Simulation summary

the transfer of one hydrogen atom from CH3CH(CH3)OH* to the surface, leaving CH3C(CH3)OH*, on Ru(0001) initially covered with 1.9 EtCp groups/nm² (A = 1.59 nm²) was studied in rev-vdW-DF2 (remark: this method missed its lab check on clean surfaces' barriers; any barrier to entering the layer is left out), where its energy of the transition state relative to the gas-phase reactant equals 0.26 eV.
AlH2I(ads) → AlHI(ads) + H(ads) on the Mo(110) surface was studied in r²SCAN+rVV10//rev-vdW-DF2 (remark: the same calculation in rev-vdW-DF2 missed its lab check), where its energy of the transition state relative to the gas-phase reactant equals -4.06 eV.
the reaction Rh(C2H4)2(Cp)* → Rh(cyclo[CCHCHCHCH])(C2H4)2* + H* on Rh(211) precovered with 15.7 H per nm² (A = 1.78 nm²) was studied in RPBE//rev-vdW-DF2 (remark: any barrier to entering the layer is left out), where its energy of the transition state relative to the gas-phase reactant equals 1.28 eV.